## SiC [F-43m], C vacancy at the Si core of the 90° Shockley partial, Burgers vector 1/6⟨112⟩, line along ⟨110⟩, glide plane (111), core structure: glide set, with the double-period reconstruction, one defect per 12.3 Å of line
DFT (r2SCAN) results
distance of its best site from the core's centre (charge +2): 0.4 Å
excess Voronoi volume of its best site in the clean core (charge +2): 0.9 %

## Si [Fd-3m], Si interstitial at the vacancy-type Frank partial, Burgers vector 1/3⟨111⟩, line along ⟨110⟩, fault plane (111), core structure: 5/7 ring, with every atom fourfold, one defect per 15.4 Å of line
DFT (r2SCAN) results
distance of its best site from the core's centre (charge 0): 1.7 Å
excess Voronoi volume of its best site in the clean core (charge 0): 3.0 %

## AlSb [F-43m], antimony vacancy in the aluminum core of the 30° Shockley partial, Burgers vector 1/6⟨112⟩, line along ⟨110⟩, glide plane (111), core structure: glide set, with its core atoms paired along the line, one defect per 17.5 Å of line
DFT (r2SCAN) results
distance of its best site from the core's centre (charge -1): 2.5 Å
excess Voronoi volume of its best site in the clean core (charge -1): 0.7 %